barium yttrium manganese oxide BaYMnO4 (space group Pnma) by r2SCAN meta-GGA → maximum spin magnetic moment on a single atom 3.550 μ_B
Na4Br3Cl (space group Pm-3m), at 0.5 GPa by DFT (PBEsol) → lowest zone-center optical phonon frequency (negative if imaginary) 53.96 1/cm, direction-averaged optical dielectric constant 2.864, polarization-averaged long-wavelength refractive index 1.692, birefringence (ne − no) 0.000
cadmium manganese oxide Cd3MnO4 (space group Pm-3m) by DFT (PBEsol) → mean atomic volume 12.5 Å³/atom
Ga2InBP4 (space group P3m1), P3m1 order with 10% unlike pairs by rSCAN → theoretical energy gap 0.00 eV
mercury manganese telluride HgMnTe2 (space group Pmmm) by DFT (PBEsol) → formation energy 0.05 eV/atom
2H-WSe2 (space group P63/mmc), +0.5% biaxial strain in the (0001) plane by GW (G0W0 from LDA) (remark: doubtful) → theoretical Eg (direct) 2.008 eV [measured: unstrained WSe2 (2H, P63/mmc): smallest direct gap 1.78 eV (single crystal, 117 K, A exciton series limit, n = 2 to 5, thickness above 200 nm, exciton absorption series)]
Li2AuIn (space group F-43m) by DFT-LDA → density of electronic states g(E) within roughly 0.2 eV on either side of the Fermi level 0.303 states/eV per atom, avg. Fermi velocity vF 10.56 10⁵ m/s
niobium selenide Nb2Se5 (space group I4/mmm), at 2 GPa by DFT (PBEsol) → lattice parameter a 6.752 Å, unit-cell edge length c 11.38 Å, volumetric mass density 3.718 g/cm^3, ⟨dNN⟩ 2.398 Å, shortest interatomic distance involving Nb 2.343 Å
monoclinic MnSb2S4 (space group C2/m), -1.5% biaxial strain in the (001) plane by HSEsol → net spin moment 0.71 μB per atom
GeSi5N8 (space group I-4) by DFT (PBEsol) → theoretical energy gap 3.57 eV
PdPtSe2S2, two-dimensional structure by HSE06@PBE → theoretical Eg (direct) 2.334 eV
Si3CGe2 (space group P3m1) by SevenNet-0 (machine-learned potential) → mean atomic volume 17.2 Å³/atom